Computed values

DFT-r2SCAN gives the (001) surface of CuHg2GaS4 [I-42m] an ionisation energy of 5.1 eV.
DFT-r2SCAN predicts that the (10-14) surface of rhombohedral double perovskite La2NiMnO6 has an ionisation energy of 5.5 eV.
r²SCAN+rVV10 gives the (110) surface of K2TeS2 [Cmc21] an ionisation energy of 4.1 eV.
DFT-r2SCAN gives the (001) surface of ScAsO3 [Pnma] an ionisation energy of 5.7 eV.
r²SCAN+rVV10 gives the (10-11) surface of MgBe2N2 [P-3m1] an ionisation energy of 4.1 eV.
r²SCAN+rVV10 predicts that the (10-10) surface of wurtzite MgSe has an ionisation energy of 6.4 eV.
r²SCAN+rVV10 predicts that the (110) surface of Tl3AgTe2 [P21/c] has an ionisation energy of 4.5 eV.
r²SCAN+rVV10 predicts that the (100) surface of K2Si2S5 [C2/c] has an ionisation energy of 5.8 eV.
DFT-r2SCAN predicts that the (10-1) surface of Ca3Al2P4 [C2/c] has an ionisation energy of 4.3 eV.
DFT-r2SCAN gives the (0001) surface of Ba3FeTa2O9 [P-3m1] an ionisation energy of 2.2 eV.
DFT-r2SCAN gives the (11-1) surface of K3AlO3 [C2/m] an ionisation energy of 3.1 eV.
DFT-r2SCAN predicts that the (001) surface of Ba4Ti3O10 [I4/mmm] has an ionisation energy of 3.1 eV.
DFT-r2SCAN predicts that the (110) surface of SrPrVO4 [I4mm] (remark: 4f levels left out) has an ionisation energy of 3.3 eV.
r²SCAN+rVV10 gives the (0001) surface of Mg2In2SeS4 [P-3m1] an ionisation energy of 5.4 eV.
DFT-r2SCAN gives the (10-12) surface of Ca2ZnO3 [P-3m1] an ionisation energy of 4.4 eV.
r²SCAN+rVV10 predicts that the (010) surface of SrAg2SnSe4 [I222] has an ionisation energy of 5.5 eV.
r²SCAN+D4 gives the (001) surface of BiScS3 [P21/m] an ionisation energy of 6.2 eV.
r²SCAN+U predicts that the (100) surface of Fe2O2(TeO3) [P21/c] has an ionisation energy of 6.2 eV.
r²SCAN+rVV10 predicts that the (0001) surface of K4BeP2 [R-3m] has an ionisation energy of 2.4 eV.
DFT-r2SCAN gives the (0001) surface of Sr2CuZn2P3 [P63/mmc] an ionisation energy of 4.0 eV.
DFT-r2SCAN predicts that the (001) surface of NaC10NF14 [P-1] has an ionisation energy of 6.3 eV.
DFT-r2SCAN predicts that the (100) surface of Zn2PN3 [Cmc21] has an ionisation energy of 5.3 eV.
r²SCAN+rVV10 predicts that the (0001) surface of beta-As2Te3 has an ionisation energy of 5.0 eV.
DFT-r2SCAN gives the (0001) surface of Ca4Bi2O9 [P-3c1] an ionisation energy of 4.5 eV.
r²SCAN+rVV10 predicts that the (001) surface of tetragonal ZrOS [P4/nmm] has an ionisation energy of 7.0 eV.
r²SCAN+U gives the (110) surface of MgAlCrO4 [Imma] an ionisation energy of 5.2 eV.
DFT-r2SCAN gives the (0001) surface of MgGeTeO6 [P-31c] an ionisation energy of 7.0 eV.
DFT-r2SCAN predicts that the (11-20) surface of LuGaO3 [P63cm] has an ionisation energy of 6.2 eV.
r²SCAN+D4 predicts that the (0001) surface of 1T-PtS2 [P-3m1] has an ionisation energy of 5.9 eV.
r²SCAN+U+rVV10 predicts that the (10-10) surface of langasite-type Sr3Fe3SbSi2O14 has an ionisation energy of 6.0 eV.
DFT-r2SCAN gives the (100) surface of Zn3Hf2O7 [Cmc21] an ionisation energy of 6.5 eV.
DFT-r2SCAN gives the (110) surface of AgCd2GaS4 [Pmn21] an ionisation energy of 6.0 eV.